Simulation summary

* gas-phase reaction Si(NEt2)(OMe)3 → Si(NHEt)(OMe)3 + C2H4: ωB97M(2)//PBE0-D3(BJ) (remark: not checked against measurements) reaction enthalpy at 298 K 75.5 kJ/mol
* gas-phase reaction Te(OiPr)2 + NH3 → Te(NH2)(OiPr) + iPrOH: ωB97M-V//PBE0-D3(BJ) (remark: not checked against measurements) reaction enthalpy at 298 K 11.4 kJ/mol, Gibbs energy of reaction at 298 K and 1 bar -1 kJ/mol, Gibbs energy of reaction at 500 K and 1 bar -11 kJ/mol, Gibbs energy of reaction at 700 K and 1 bar -21 kJ/mol
* gas-phase reaction Rh(acac)3 + H2 → RhH(acac)2 + Hacac, acac: acetylacetonato: PBE0-D3(BJ) (remark: not checked against measurements) reaction enthalpy at 298 K 49.3 kJ/mol, reaction entropy at 298 K and 1 bar 100 J/(mol K)
* the gas-phase reaction Sn(NEtMe)2 → Sn(NHMe)(NEtMe) + C2H4: CCSD(T)//PBE0-D3(BJ) (remark: not checked against measurements) reaction enthalpy at 298 K 69.8 kJ/mol
* gas-phase reaction MoOCl4 + Si(OCH3)(OSiH3)3 → MoO(CH3O)Cl3 + SiCl(OSiH3)3, second reactant: a molecular model of a methoxy group; surface modeled: silica: ωB97M-V//ωB97X-D3(BJ) (remark: not checked against measurements) reaction enthalpy at 298 K -22.8 kJ/mol, Gibbs energy of reaction at 100 °C and 1 bar -26.2 kJ/mol, Gibbs energy of reaction at 200 °C and 1 bar -27.2 kJ/mol, Gibbs energy of reaction at 300 °C and 1 bar -28.1 kJ/mol, Gibbs energy of reaction at 400 °C and 1 bar -29.1 kJ/mol
* the gas-phase ligand exchange Ga(C2H5)3 + SiH2Cl2 → Ga(C2H5)2Cl + SiH2ClCH2CH3: ωB97M-V//ωB97X-D3(BJ) (remark: not checked against measurements) reaction enthalpy at 298 K -71.9 kJ/mol, Gibbs energy of reaction at 100 °C and 1 bar -75.8 kJ/mol, Gibbs energy of reaction at 200 °C and 1 bar -77.2 kJ/mol, Gibbs energy of reaction at 300 °C and 1 bar -78.6 kJ/mol, Gibbs energy of reaction at 400 °C and 1 bar -80.1 kJ/mol
* gas-phase reaction SnH3(OiPr) → SnH3(OH) + propene: PBE0-D3(BJ) (remark: not checked against measurements) reaction enthalpy at 298 K 67.5 kJ/mol, reaction entropy at 298 K and 1 bar 172 J/(mol K)
* homogeneous gas reaction VOCl₃ + SiH₄ → V(SiH₃)(OH)Cl₃ (addition route): ωB97M-V//ωB97X-D3(BJ) (remark: not checked against measurements; a species has a lower, rearranged form) reaction enthalpy at 298 K 67.8 kJ/mol, Gibbs energy of reaction at 100 °C and 1 bar 110.0 kJ/mol, Gibbs energy of reaction at 200 °C and 1 bar 121.7 kJ/mol, Gibbs energy of reaction at 300 °C and 1 bar 133.1 kJ/mol, Gibbs energy of reaction at 400 °C and 1 bar 144.4 kJ/mol
* gas-phase reaction Ru(CH2CHCH2)2(cod) → Ru(cod) + CH2CHCH2CH2CHCH2, cod: 1,5-cyclooctadiene: rev-vdW-DF2//PBE0-D3(BJ) (remark: not checked against measurements) reaction enthalpy at 298 K 285.2 kJ/mol
* gas-phase reaction SiCl3N(CH3)2 → CH3NCH2 + SiHCl3: PBE0-D3(BJ) (remark: not checked against measurements) reaction enthalpy at 298 K 176.5 kJ/mol, reaction entropy at 298 K and 1 bar 162 J/(mol K)
* the gas-phase reaction Mg(NMe2)2 → MgH(NMe2) + MeN=CH2: ωB97M(2)//PBE0-D3(BJ) (remark: not checked against measurements) reaction enthalpy at 298 K 129.9 kJ/mol
* the gas-phase reaction Ru(C2H5)Cp(CO)2 + Si(NH2)4 → Ru(NHSi(NH2)3)(C2H5)(CO)2 + CpH, second reactant: a molecular model of an amino group; surface modeled: silicon nitride: PBE0-D3(BJ)//ωB97X-D3(BJ) (ωB97X-V for some structures) (remark: not checked against measurements; the new group bends back onto the metal, which a surface may not allow) reaction enthalpy at 298 K 107.0 kJ/mol
* gas-phase reaction W(C6H6)2 → W(C6H6) + C6H6: r2SCAN+rVV10//PBE0-D3(BJ) (remark: not checked against measurements; a ground state's spin is unsure) reaction enthalpy at 298 K 391.4 kJ/mol
* the gas-phase reaction SiI3N(CH3)2 → SiI2N(CH3)2 + I: r2SCAN-D4//PBE0-D3(BJ) reaction enthalpy at 298 K 265.3 kJ/mol
* vapor-phase conversion of In(CH₃)₃ and OH into In(CH₂)(CH₃)₂ and H₂O by an abstraction mechanism: ωB97M-V//ωB97X-D3(BJ) reaction enthalpy at 298 K -70.8 kJ/mol, Gibbs energy of reaction at 100 °C and 1 bar -75.2 kJ/mol, Gibbs energy of reaction at 200 °C and 1 bar -76.9 kJ/mol, Gibbs energy of reaction at 300 °C and 1 bar -78.6 kJ/mol, Gibbs energy of reaction at 400 °C and 1 bar -80.5 kJ/mol
* gas-phase oxidative addition IrCp + Si2H6 → Ir(SiH3)2Cp: CCSD(T)//ωB97X-D3(BJ) (remark: the same calculation in ωB97M-V missed its lab check on transition metals' reaction enthalpies; strong spin-orbit coupling is left out) reaction enthalpy at 298 K -359.5 kJ/mol